Computed values

Task: estimate the DFT (r2SCAN) result for sulfur on Al sites in the RuAl(110) / Ti-terminated TiN(111) coincidence interface (substituting on the most open Al site, one solute atom per 1.64 nm², matched at 13:21 surface cells, rotated by 11.3°, TiN strained by 1.7% and -1.2%) (remark: not checked against measurements; an idealized interface, with no sites tried inside the TiN).
Answer: solute segregation energy, referenced to a substitutional site in bulk RuAl (negative values favour segregation) -0.37 eV

Task: estimate the HSE06 on r2SCAN geometries result for an O atom (neighbours Ga at 1.85 Å (which has 3 O), Zn at 1.92 Å (5 O), In at 2.14 Å (5 O), Zn at 2.16 Å (4 O); 2.58 Å from the defect) at an O vacancy (charge +1; the missing O was bonded to 1 In, 1 Ga and 2 Zn; nearest metals Ga at 1.8 Å, Zn at 2.1 Å, Zn at 2.1 Å, In at 2.7 Å and In at 3.2 Å) in glassy InGaZnO$_{4}$ (remark: not checked against measurements; a learned potential made the glass; this form is never the stable one in HSE06).
Answer: ¹⁷O isotropic hyperfine coupling constant -47.5 MHz, ¹⁷O hyperfine principal value (smallest in magnitude) -38.4 MHz, principal ¹⁷O HFCC (middle in magnitude) -38.7 MHz and ¹⁷O hyperfine principal value (largest in magnitude) -65.4 MHz

Q: What does PBE0-D3(BJ) give for the gas-phase reaction IrBr2 → IrBr + Br (remark: not checked against measurements; spin-orbit coupling is treated only roughly)?
A: The ΔH$_{diss}$(298 K) of the bond is 345.3 kJ mol⁻¹ and the reaction entropy ΔS$_{r}$ (298 K, 1 bar) is 132 J/(mol K).

Task: estimate the DFT (r2SCAN) result for an In atom (with a share of the trapped electrons; neighbours O at 2.13, 2.21, 2.24, 2.26 and 2.33 Å; nearest metal In at 2.81 Å; 2.71 Å from the defect) at interstitial H (charge -1; as a hydroxyl; nearest metals Ga at 2.3 Å, In at 2.4 Å, Zn at 2.7 Å, In at 2.7 Å and Zn at 2.8 Å) in amorphous oxide with a metal composition of In:Ga:Zn = 2:1:2 (remark: a learned potential made the glass; it may ionize in a larger cell; metals trap two of the electrons, and in HSE06 such forms are almost never as stable as charge +1).
Answer: gain ΔN$_{s}$ in sphere-integrated s-state occupation, referenced to the same atom in the defect-free system 0.06

Q: What does ωB97M-V//ωB97X-D3(BJ) give for GeCl$_{2}$(CO)(g) dissociating to GeCl$_{2}$(g) and CO(g) (remark: not checked against measurements)?
A: The bond dissociation energy (BDE) at 0 K is 0.12 eV.

Q: What does RPBE//rev-vdW-DF2 give for the reaction cyclo[C(C(C)(CH2))CH(O)CHC(C)CHCH]* + O* → cyclo[C(C(C)(CH2))CH(O)CC(C)CHCH]* + OH* on Ru(0001) (remark: not checked against measurements)?
A: The reaction energy at infinite separation of the adsorbed species is 1.58 eV.

Q: What does harmonic transition-state theory on optB88-vdW//rev-vdW-DF2 give for SiClI$_{3}$* dissociation to SiClI$_{2}$* and I* on C54-phase TiSi$_{2}$(131) with mixed Si/Ti termination (indexed with a < b < c) (remark: the same calculation in rev-vdW-DF2 missed its lab check on barriers; it probably has a faster way to split; no saddle, as the path falls straight to the products; a reactant or product has no intact minimum)?
A: The log10 of the reverse rate constant in s⁻¹ at 300 °C, per site at unit coverages is 1.4.

Task: estimate the rev-vdW-DF2//r2SCAN+rVV10 result for Mo(C6H6)2 adsorbed on a full inhibitor layer of acetic acid (bound by AcOH → C2H3O2* + ½ H2; 5.6 per nm²), less one molecule per cell, on bare TiN(100) (1.78 nm² cell) (remark: not checked against measurements; a structure isn't fully relaxed).
Answer: molecular ΔE$_{ads}$ (negative for binding) -0.85 eV

Task: estimate the optB88-vdW//rev-vdW-DF2 result for SiClOC(CH3)(CHC(CH3)(O)) adsorbed on Co/Si-terminated CoSi2(110) (remark: the same calculation in rev-vdW-DF2 missed its lab check).
Answer: ΔE$_{form}$ against gas-phase CH$_{4}$, H$_{2}$O, SiH$_{4}$, HCl and H$_{2}$ 1.85 eV

Task: estimate the PBEsol on rescaled r2SCAN geometries result for vacancy-trapped chlorine in Ir in Fm$\bar{3}$m (vacancies in equilibrium, under 1 bar each of HCl and H2, if no compound forms) (remark: not checked against measurements).
Answer: log10 of the chlorine solubility (atoms per host atom) at 100 °C -72.2, log10 of the chlorine solubility (atoms per host atom) at 400 °C -41.8 and log10 of the chlorine solubility (atoms per host atom) at 800 °C -27.6

Task: estimate the PBE0-D3(BJ) result for gaseous BH2OC(CH3)(CHC(CH3)(O)).
Answer: d$_{min}$(C-H) 1.080 Å and longest bonded C-H distance 1.09 Å

Q: What does harmonic transition-state theory on optB88-vdW//rev-vdW-DF2 give for the fragmentation Ta(NH$_{2}$)Br$_{3}$(a) → TaBr$_{3}$(a) + NH$_{2}$(a) on (10$\bar{1}$1)-oriented ε-TaN with nitrogen termination (remark: the same calculation in rev-vdW-DF2 missed its lab check on barriers; an earlier saddle may be higher; further bonds break past the saddle)?
A: The log₁₀ of the forward rate constant k$_{f}$ (s⁻¹) at 200 °C is 6.1, the log₁₀ of the forward rate constant k$_{f}$ (s⁻¹) at 300 °C is 7.3, the log₁₀ of the forward rate constant k$_{f}$ (s⁻¹) at 400 °C is 8.2 and the log10 of the reverse rate constant in s⁻¹ at 300 °C, per site at unit coverages is 3.1.

Task: estimate the RPBE//rev-vdW-DF2 result for splitting of chemisorbed CH$_{3}$O into adsorbed CH$_{3}$ and an oxygen adatom on Si-terminated MoSi$_{2}$(112) with the tetragonal structure (remark: not checked against measurements).
Answer: reaction energy at infinite separation of the adsorbed species -0.78 eV

Task: estimate the DFT (PBEsol) result for Zr migration by the interstitial mechanism in wurtzite AlN in P63mc (path: the lowest for long-range travel within one plane, charge +2) (remark: not checked against measurements).
Answer: migration barrier 2.02 eV, pressure derivative of the migration barrier, dE_m/dP -2.8 Å^3, biaxial strain sensitivity of the activation energy for migration, (001) plane, tension positive 47 meV/%, minimum strain derivative of the migration barrier over orientations, uniaxial stress along [100] (tensile strain positive) -5 meV/% and max. dE_m/dε over orientations (uniaxial stress ∥ [100], tensile ε > 0) 50 meV/%

Task: estimate the r2SCAN + transition-state theory with r2SCAN vibrations result for VSi2 in P6222 (stoichiometric crystal) (remark: this method missed its lab check on diffusion in compounds; leaves out a mechanism that could be faster; a lower path may exist).
Answer: Arrhenius activation energy of the basal-plane mass-transport diffusion coefficient of Si (not the tracer coefficient) at 300 °C 2.78 eV, base-10 logarithm of the in-plane (basal) diffusion coefficient of Si for net transport rather than tracer motion, in cm²/s, at 100 °C -38.9, base-10 logarithm of the in-plane (basal) diffusion coefficient of Si for net transport rather than tracer motion, in cm²/s, at 300 °C -25.8, base-10 logarithm of the in-plane (basal) diffusion coefficient of Si for net transport rather than tracer motion, in cm²/s, at 400 °C -22.2, in-plane (basal) D$_{0}$ for net mass transport of Si, non-tracer 0.04 cm²/s and ΔV* for Si diffusion ⊥ c (net transport, not tracer) 1.13 atomic volumes

Q: What does hybrid DFT (HSE06) give for bromine replacing nitrogen in β-Si$_{3}$N$_{4}$ (on the 2c site with 3 Si neighbours at a mean 1.73 Å) (remark: a further charge may be stable)?
A: The most positive stable charge state is 2 e and the lowest stable net charge is 0.00 e.